Crystal	Space group	Case	Method	Small-strain biaxial modulus [GPa]
Cu	Fm-3m	under equibiaxial tensile strain in the (111) plane, relaxed along the normal	DFT-r2SCAN	314
Ga2O3	C2/m	isostructural with β-Ga2O3, cell edges b < c < a, β = 104°, stretched by the same strain in all directions within (100), free to relax perpendicular to that plane	DFT-r2SCAN	264